1. NbZrHf2N4 [P-6m2, #187]: r²SCAN electronic density of states near the Fermi level (within about 0.2 eV) 0.386 states/eV per atom